First-principles data

LaGe2NbO8 in I-4, no. 82 was studied in mBJ, where its calculated widest band gap in the vicinity of the Fermi level equals 3.409 eV and its calculated occupied-unoccupied gap equals 3.409 eV. Within HISS, the (11-20) Mo2CSi surface in P-6m2, no. 187 (t_film = 5.9 Å) (remark: doubtful: it includes the strain energy of another functional's geometry) is found to have a specific surface energy of 2.6 J m⁻². Within PET-MAD-S 1.6 (machine-learned potential), B4PAs2Sb in Cm is found to have a Hill shear modulus of 115.4 GPa, a VRH Young's modulus of 269.0 GPa, a Hill-averaged Poisson ratio of 0.166, a HV (empirical estimate) of 17.43 GPa, a longitudinal sound velocity vl (polycrystalline) of 7.529 km s⁻¹ and an aggregate shear-wave velocity VS of 4.767 km s⁻¹. Within HSE06 hybrid DFT, Na2MnBr2Cl2 in Pmm2, no. 25 is found to have a V/N of 27 A^3/atom. potassium lanthanum bismuth selenide (K2LaBiSe4) in P2/m, no. 10 was studied in SevenNet-0 (machine-learned potential), where its bulk modulus B0 equals 29 GPa. Within optPBE-vdW, BaNiGe in Cmce is found to have a calculated band gap of 0.0 eV. the (010) Ag2HgGeS3Te surface in Cm, no. 8 (t_film = 4.0 Å) was studied in r2SCAN+D3(BJ), where its ionization potential (IP) equals 5.9 eV. The (110) face of cesium lithium lead selenide (CsLiPbSe2) in C2/m, no. 12 (t_film = 8.6 Å) was studied in r2SCAN meta-GGA, where its electron affinity (EA) equals 1.7 eV.